First-principles data

compound & space group & theory & result & experimental value \\
\hline
C13H13NO3 & P21, no. 4 & r²SCAN+rVV10 shifted to the HSE06 gap & index of refraction at 589 nm for light polarized 39° from the c-axis 1.60; refractive index at 589 nm in a direction 37° from the a axis 1.82; refractive index along the b axis at 589 nm 1.86 & - \\
copper zinc tin sulfide Cu2ZnSnS4 & P-42c, no. 112 & r²SCAN shifted to the HSE06 gap & n_o(589 nm) 3.17; refractive index n_c at 589 nm 3.10 & Cu2ZnSnS4 (I-4): refractive index = 2.694 (at 1549.8 nm, 300 K, spectroscopic ellipsometry), refractive index = 2.817 (at 590.4 nm, 300 K, spectroscopic ellipsometry) \\
RbAlP2S7 & C2 & r²SCAN+rVV10 shifted to the HSE06 gap & refractive index at 589 nm approximately along c* 2.19; refractive index along the b axis at 589 nm 2.30; refractive index at 589 nm in a direction 4° from the a axis 2.37 & - \\
TlGdMnSe3 & Cmcm & r²SCAN+rVV10 shifted to the HSE06 gap & real part of the refractive index for E ∥ a at 589 nm 2.97; refractive index along the b axis at 589 nm 2.79; refractive index n_c at 589 nm 2.95 & - \\
potassium vanadium molybdenum oxide K3V2MoO8 & P-3m1, no. 164 & r²SCAN+U shifted to the HSE06 gap & n_o(589 nm) 2.41; refractive index n_c at 589 nm 2.29 & - \\
Ba2CuO2I & P21/m, no. 11 & r²SCAN+rVV10 shifted to the HSE06 gap & refractive index at 589 nm in a direction 15° from the a axis 1.92; index of refraction at 589 nm for light polarized 16° from the c-axis 1.95; refractive index along the b axis at 589 nm 1.97 & - \\
lithium calcium thorium arsenide Li4Ca2ThAs4 & Immm, no. 71 & r²SCAN shifted to the HSE06 gap & real part of the refractive index for E ∥ a at 589 nm 3.81; refractive index along the b axis at 589 nm 3.44; refractive index n_c at 589 nm 3.85 & - \\
C5H9LuN2O8 & C2221, no. 20 & r²SCAN+rVV10 shifted to the HSE06 gap & real part of the refractive index for E ∥ a at 589 nm 1.63; refractive index along the b axis at 589 nm 1.65; refractive index n_c at 589 nm 1.59 & - \\
KTh2(PO4)3 & C2/c, no. 15 & r²SCAN shifted to the HSE06 gap & index of refraction at 589 nm for light polarized 34° from the c-axis 1.71; refractive index along the b axis at 589 nm 1.73; refractive index at 589 nm in a direction 46° from the a axis 1.74 & - \\
InGaS2 & C2/c & r²SCAN+rVV10 shifted to the HSE06 gap & index of refraction at 589 nm for light polarized 4° from the c-axis 3.04; n(589 nm) nearly ⊥ bc 3.02; refractive index along the b axis at 589 nm 3.05 & - \\
Zr2MoO4(PO4)2 & Pbcn, no. 60 & r²SCAN shifted to the HSE06 gap & real part of the refractive index for E ∥ a at 589 nm 1.79; refractive index along the b axis at 589 nm 1.81; refractive index n_c at 589 nm 1.80 & - \\
CuAsS2 & Pna21, no. 33 & r²SCAN shifted to the HSE06 gap & real part of the refractive index for E ∥ a at 589 nm 3.89; refractive index along the b axis at 589 nm 3.31; refractive index n_c at 589 nm 3.48 & - \\
Cs2UCl5F & Cm & r²SCAN+U shifted to the HSE06 gap & refractive index along a* (λ = 589 nm) 1.65; refractive index along the b axis at 589 nm 1.67; refractive index n_c at 589 nm 1.67 & - \\
CaLaMnNbO6 & Pc & r²SCAN+U shifted to the HSE06 gap & refractive index at 589 nm in a direction 17° from the a axis 2.06; refractive index along the b axis at 589 nm 2.10; index of refraction at 589 nm for light polarized 56° from the c-axis 2.14 & - \\
sodium calcium lanthanum selenide NaCa2LaSe4 & P2/m, no. 10 & r²SCAN+rVV10 shifted to the HSE06 gap & refractive index at 589 nm in a direction 40° from the a axis 2.45; refractive index along the b axis at 589 nm 2.47; index of refraction at 589 nm for light polarized 21° from the c-axis 2.54 & - \\
TlCuZrF7 & Cmcm & r²SCAN shifted to the HSE06 gap & real part of the refractive index for E ∥ a at 589 nm 1.63; refractive index along the b axis at 589 nm 1.59; refractive index n_c at 589 nm 1.60 & - \\
BaYbFe4O7 & P21 & r²SCAN+U shifted to the HSE06 gap & index of refraction at 589 nm for light polarized 19° from the c-axis 2.27; refractive index along the b axis at 589 nm 2.89; refractive index at 589 nm in a direction 20° from the a axis 3.30 & - \\
Ag3UBr2F6 & C2/m & r²SCAN+U shifted to the HSE06 gap & index of refraction at 589 nm for light polarized 41° from the c-axis 1.77; refractive index along the b axis at 589 nm 1.86; refractive index at 589 nm in a direction 43° from the a axis 1.89 & - \\
Bi4O5F2 & P-1, no. 2 & r²SCAN shifted to the HSE06 gap+SOC & refractive index at 589 nm in a direction 32° from the a axis 2.19; refractive index at 589 nm in a direction 56° from the b axis 2.32; index of refraction at 589 nm for light polarized 17° from the c-axis 2.42 & - \\
Na2Cr2TaSe6 & C2/m & r²SCAN shifted to the HSE06 gap & refractive index along the b axis at 589 nm 1.96; index of refraction at 589 nm for light polarized 6° from the c-axis 2.64; n(589 nm) nearly ⊥ bc 3.10 & - \\
RbInP2O7 & P21/c, no. 14 & r²SCAN shifted to the HSE06 gap & index of refraction at 589 nm for light polarized 33° from the c-axis 1.59; refractive index at 589 nm in a direction 49° from the a axis 1.60; refractive index along the b axis at 589 nm 1.60 & - \\
BaAgCuF6 & P312 & r²SCAN shifted to the HSE06 gap & n_o(589 nm) 0.35; refractive index n_c at 589 nm 1.56 & - \\
cesium sodium thallium chloride Cs2NaTl3Cl6 & C2/m, no. 12 & r²SCAN+rVV10 shifted to the HSE06 gap & index of refraction at 589 nm for light polarized 32° from the c-axis 1.86; refractive index along the b axis at 589 nm 1.87; refractive index at 589 nm in a direction 12° from the a axis 1.88 & - \\
Cs3VO2S2 & Imm2, no. 44 & r²SCAN+rVV10 shifted to the HSE06 gap & real part of the refractive index for E ∥ a at 589 nm 1.89; refractive index along the b axis at 589 nm 2.07; refractive index n_c at 589 nm 1.96 & - \\